crystal & space group & case & measured & method & remark & result \\
\hline
ordered In0.75Ga0.25N & Cm & - & - & AM05 & - & calculated band gap 0.00 eV \\
Pt4MgNa & P-6 & - & - & optB88-vdW & - & density of states within about 0.2 eV of the Fermi level 0.492 states/eV per atom \\
MnLiPO4 & P-421m & - & MnLiPO4 (olivine, Pnma): ordered moment 5.2 μB (for Mn, neutron diffraction) & revPBE & not the ground state & largest spin moment on one atom 4.632 μB; energy relative to the I-4 order 30.97 meV/atom \\
InAgAu & R3m & - & - & PET-OMAD-S (machine-learned potential) & - & volume 18.7 Å³ per atom \\
V3TiO8 & P2/m & - & - & SCAN & doubtful: it includes the strain energy of another functional's geometry & formation energy -2.83 eV per atom \\
ordered Sn0.5Ge0.5 & F-43m & - & - & WC & - & formation energy 0.02 eV per atom \\
K2Na2OI2 & I4/mmm & +3.6% biaxial strain in the (001) plane, other dimensions held & - & PET-OMAD-S+D3(BJ) (machine-learned potential) & - & energy relative to the unstrained cell 9.141 meV/atom; mean in-plane stress, positive in tension 1.305 GPa \\
AlScO3 & C2/c & at 12 GPa & - & TPSS & - & calculated smallest direct gap 4.205 eV \\